DFT results

Calculations on tetragonal BiOCl in P4/nmm with r²SCAN+rVV10, corrected for spin-orbit coupling yield an E_form of -1.34 eV per atom. Experimentally, it has a formation enthalpy of -369 kJ/mol (tetragonal).
Calculations on Pd3P2S8 in P-3m1 with optB88-vdW yield an E_form of -0.32 eV per atom.